{"formula": "P2₁2₁2₁ Ag₂SiO₃(010)/P4₂/mnm CoF₂(100) stack", "xc": "r²SCAN+rVV10", "work of separation [J/m²]": 0.715, "shortest distance across [Å]": 1.88, "interface dipole [eV]": -0.320}
{"formula": "Fd3̄m MgCu₂(100)/P6₃/mmc Ti(0001) stack, lattice match 2", "xc": "r²SCAN+rVV10", "work of separation [J/m²]": 3.45, "shortest distance across [Å]": 2.50, "contact potential [eV]": -0.471}
{"formula": "Fm3̄m PaN(100)/I4/mmm In(101) stack", "xc": "r²SCAN+rVV10", "work of separation [J/m²]": 1.60, "shortest distance across [Å]": 2.86, "contact potential [eV]": -1.05}
{"formula": "I4/mmm Ba₂SnO₄(001)/I4̄ InPS₄(100) stack", "xc": "r²SCAN+rVV10", "work of separation [J/m²]": 0.241, "shortest distance across [Å]": 2.94, "interface dipole [eV]": -0.875}
{"formula": "P6₃/mmc Tc(101̄0)/Fm3̄m TaN(100) stack, lattice match 2", "xc": "r²SCAN+rVV10", "work of separation [J/m²]": 3.54, "shortest distance across [Å]": 2.23, "contact potential [eV]": 1.49}
{"formula": "Pnma Ni₂Ge(101)/P4₂/mnm MnF₂(110) stack", "xc": "r²SCAN+rVV10", "remark": "this method failed a lab check: work of separation", "work of separation [J/m²]": 0.651}
{"formula": "F4̄3m AlP(110)/P4̄m2 AlInP₂(112) [zincblende (110)] stack", "xc": "r²SCAN+rVV10", "work of separation [J/m²]": 2.12, "shortest distance across [Å]": 2.37, "interface dipole [eV]": 0.101}
{"formula": "Fm3̄m Li₂O(111)/R3̄m Sb₂Te₃(0001) stack", "xc": "r²SCAN+rVV10", "work of separation [J/m²]": 0.292, "shortest distance across [Å]": 2.88, "interface dipole [eV]": -0.529}